Calculated properties

At the PET-OMat-S (machine-learned potential) level, SiGe (R-3m) (+2% uniaxial strain along [11-20], other dimensions held) shows a lowest optical-branch frequency at the BZ center (negative for an imaginary mode) of 77.76 cm⁻¹. At the WC level, Ti2CSn MAX phase (P63/mmc) shows a lowest optical-branch frequency at the BZ center (negative for an imaginary mode) of 70.24 cm⁻¹. According to EAM (force field), CoAl (P213) has a lowest optical-branch frequency at the BZ center (negative for an imaginary mode) of 66.86 cm⁻¹. According to PET-OMat-S (machine-learned potential), sinoite (disilicon dinitride oxide) has a lowest optical-branch frequency at the BZ center (negative for an imaginary mode) of 176.0 cm⁻¹. According to PBEsol+D3, Cu<sub>5</sub>ClBr<sub>4</sub> (I4/mmm) has a lowest optical-branch frequency at the BZ center (negative for an imaginary mode) of -34.94 cm⁻¹. At the MEAM (force field) level, MnFe2Ni5 (C222) shows a lowest optical-branch frequency at the BZ center (negative for an imaginary mode) of 126.5 cm⁻¹. According to r²SCAN, ZrTiPd<sub>2</sub>Sn<sub>2</sub> (P-4m2) has a lowest optical-branch frequency at the BZ center (negative for an imaginary mode) of 101.4 cm⁻¹. At the PET-OMAD-S (machine-learned potential) level, TaNbN<sub>2</sub> (P3m1) shows a lowest optical-branch frequency at the BZ center (negative for an imaginary mode) of 64.25 cm⁻¹. At the PET-OMat-S (machine-learned potential) level, Ti<sub>3</sub>Mn<sub>3</sub>InSb (Amm2) shows a lowest optical-branch frequency at the BZ center (negative for an imaginary mode) of 63.13 cm⁻¹. According to rev-vdW-DF2, 3R-TaS2 (R3m) (at 1 GPa) has a lowest optical-branch frequency at the BZ center (negative for an imaginary mode) of 229.3 cm⁻¹. According to PBE, Co4GeSi3 (R3) (at 3 GPa) has a lowest optical-branch frequency at the BZ center (negative for an imaginary mode) of 179.1 cm⁻¹. According to MACE-MPA-0 (machine-learned potential), LaLuTa<sub>2</sub>O<sub>8</sub> (P2) has a lowest optical-branch frequency at the BZ center (negative for an imaginary mode) of 16.75 cm⁻¹. According to PBEsol, dicobalt phosphide (Fm-3m) (ε<sub>biax</sub> = +2.25% in the (001) plane, all other strains zero) has a lowest optical-branch frequency at the BZ center (negative for an imaginary mode) of 275.7 cm⁻¹. At the MACE-MPA-0 (machine-learned potential) level, MgAg<sub>4</sub>Sn (F-43m) shows a lowest optical-branch frequency at the BZ center (negative for an imaginary mode) of -38.89 cm⁻¹. According to PET-MAD-S 1.6+D3(BJ) (machine-learned potential), Sc<sub>4</sub>AlN<sub>5</sub> (C2/m) has a lowest optical-branch frequency at the BZ center (negative for an imaginary mode) of 218.7 cm⁻¹. According to PBEsol, Sc2GaN3 (P-3m1) (+0.5% biaxial strain in the (0001) plane) has a lowest optical-branch frequency at the BZ center (negative for an imaginary mode) of 117.0 cm⁻¹, a ⟨ε<sub>∞</sub>⟩ of 9.716 and a static refractive index n(0) averaged over directions of 3.117. According to PET-OMat-S (machine-learned potential), HfNb<sub>4</sub>C<sub>5</sub> (R-3m) has a lowest optical-branch frequency at the BZ center (negative for an imaginary mode) of 92.03 cm⁻¹. At the LDA level, α-titanium (+1.5% strain along [1-100], no Poisson relaxation) shows a lowest optical-branch frequency at the BZ center (negative for an imaginary mode) of 109.0 cm⁻¹. According to MACE-MPA-0 (machine-learned potential), ScIrSi<sub>3</sub> (I4mm) has a lowest optical-branch frequency at the BZ center (negative for an imaginary mode) of 91.34 cm⁻¹. According to SevenNet-l3i5 (machine-learned potential), CuZnSe<sub>2</sub> (Pmc2<sub>1</sub>) has a lowest optical-branch frequency at the BZ center (negative for an imaginary mode) of 47.41 cm⁻¹. At the MACE-MPA-0 (machine-learned potential) level, Pd<sub>2</sub>InAl<sub>3</sub> (Fmm2) shows a lowest optical-branch frequency at the BZ center (negative for an imaginary mode) of 81.06 cm⁻¹. At the rVV10 level, Pb<sub>2</sub>SnI<sub>6</sub> (P-3m1) (ε<sub>biax</sub> = +3% in the (0001) plane, all other strains zero) shows a lowest optical-branch frequency at the BZ center (negative for an imaginary mode) of 11.86 cm⁻¹. At the MACE-MPA-0+D3(BJ) (machine-learned potential) level, a 2D sheet of Hf<sub>3</sub>TiS<sub>8</sub> (strained +1% along both in-plane axes) shows a lowest optical-branch frequency at the BZ center (negative for an imaginary mode) of 34.84 cm⁻¹. According to EAM (force field), Zr<sub>3</sub>Ta<sub>2</sub> (P3m1) (remark: doubtful: it relaxed to a cell whose proportions differ from the given one's by over 8%) has a lowest optical-branch frequency at the BZ center (negative for an imaginary mode) of 19.42 cm⁻¹.